Computed values

B3LYP run on ordered Al0.2In0.4Ga0.4P0.6As0.4 (Cm, monoclinic) (remark: doubtful: it includes the strain energy of another functional's geometry) finished: enthalpy of mixing ΔH_mix from the Cm end members In3Ga2P3As2 and Al3Ga2P3As2 = 6.629 meV atom⁻¹